Simulation summary

Crystal; Space group; Case; Theory; Remark; Result
K2TaRuO6 (potassium tantalum ruthenium oxide); Fm-3m; -; SCAN; "not the ground state; doubtful: the run may have ended in a false, metastable or unconverged electronic or spin state"; "density of states N(E) averaged over approximately EF ± 0.4 eV 0.511 states/eV per atom; largest on-site spin moment 0.000 μB"
CaCu2Al; P63/mmc; neutral Cu vacancy, 32-atom cell; r2SCAN+D4; -; density of states N(E) averaged over approximately EF ± 0.4 eV 0.443 states/eV per atom
CrMn2Si (chromium manganese silicide); P4/mmm; neutral chromium vacancy, cell size N_atoms = 32; PBEsol; -; "density of states N(E) averaged over approximately EF ± 0.4 eV 0.904 states/eV per atom; near-EF spin polarization -18.52 %; net magnetic moment of the simulation cell (spin only) 3.376 μB; largest on-site spin moment 0.490 μB"
T′-phase La2CuO4; -; bromine-on-oxygen substitution (4-fold site), dopant: Br, 25%; WC; -; density of states N(E) averaged over approximately EF ± 0.4 eV 0.020 states/eV per atom